Simulation summary

Formula & System & Theory & Remark & Energy difference ΔE with respect to the polar phase [meV per 5-atom cell] \\
\hline
α-In2Se3-type In2S3 monolayer & at -2% biaxial strain, in a form with sixfold metals and the middle anion centred (AbCaB), on the polar form's lattice & HSE06 on r²SCAN+rVV10 geometries & not checked against measurements & 43.56 \\
an α-In2Se3-type monolayer of Ga2S3 & at -1% biaxial strain, in a form with sixfold metals and the middle anion moved along a lattice vector, on the polar form's lattice & r2SCAN & not checked against measurements & 94.99 \\